{"compound": "AgNa2SbBr6", "space_group": "R3, rhombohedral", "system": "tellurium at the bromine position (site 1 of 2), 1/24 substitution", "method": "DD-RSH-CAM", "computed widest band gap in the vicinity of the Fermi level [eV]": 1.647, "net spin magnetisation per cell [μ_B]": 1, "maximum site-projected spin moment [μ_B]": 0.582}
{"compound": "Pt2Mo5Nb", "space_group": "P-4m2, tetragonal", "system": "neutral vacancy on the platinum sublattice, 32-atom host supercell, chemical potentials taken from the elemental phases", "method": "r2SCAN+SOC", "remark": "doubtful: it includes the strain energy of another functional's geometry", "defect formation enthalpy ΔH_f [eV]": 3.64}